DFT results

r2SCAN+rVV10 predicts that Al<sub>4</sub>NAs<sub>3</sub> (Amm2, No. 38) (+3% biaxial (010) strain at constant perpendicular cell length) (remark: doubtful: the average over energy may be far from the value at the Fermi level itself, and can even change the other way) has a mean density of states in a window of roughly ±0.2 eV centred on E<sub>F</sub> of 0.084 states/eV per atom.